{"formula": "hcp aluminum", "sg": "P6₃/mmc", "xc": "RPBE", "remark": "doubtful: it includes the strain energy of another functional's geometry", "energy relative to the face-centred cubic (fcc) structure [meV per atom]": 34.41}